formula; space group; functional; nearest neighbours (In–Se) [Å]; nearest neighbours (Sb–Se) [Å]; nearest neighbours (Sn–Se) [Å]
InSn2SbSe5; Cmc2_1; r2SCAN+rVV10; 2.54; 2.72; 2.81